When a P self-interstitial in zinc blende GaP (in the q = -1 charge state) is calculated with r2SCAN (remark: such values missed their lab check, which had only other elements), the initial-state P 2p binding-energy shift from the perfect crystal (mean over 2 atoms 1.1 Å from the defect's centre) is -1.31 eV, the initial-state Ga 2p binding-energy shift from the perfect crystal (mean over 2 atoms 2.5 Å from the defect's centre) is -0.70 eV, the initial-state Ga 2p binding-energy shift from the perfect crystal (mean over 2 atoms 2.8 Å from the defect's centre) is -0.80 eV, the initial-state P 2p binding-energy shift from the perfect crystal (mean over 2 atoms 3.6 Å from the defect's centre) is -0.23 eV, the initial-state P 2p binding-energy shift from the perfect crystal (mean over 2 atoms 3.9 Å from the defect's centre) is -0.46 eV and the initial-state P 2p binding-energy shift from the perfect crystal (mean over 2 atoms 4.0 Å from the defect's centre) is -0.38 eV.